Calculated properties

We ran HSE06 on a vacancy of O next to a vacancy of O in hexagonal La2O3 [P-3m1] (charge -2, spin 1, on the O site with 6 La at a mean 2.73 Å and the O site with 4 La at a mean 2.39 Å, about Cs symmetry, nucleus: La with 7 O at 2.35 to 2.80 Å, 5.36 Å from the atom with the most spin, mean of 2 alike) (remark: hardly checked against measurements for such a metal; the orbital term is left out, and may be large; the isotropic part lacks core polarization) and found that its isotropic ¹³⁹La hyperfine coupling a is -7.61 MHz and its axial ¹³⁹La hyperfine coupling b (A∥ = a + 2b) is 0.70 MHz.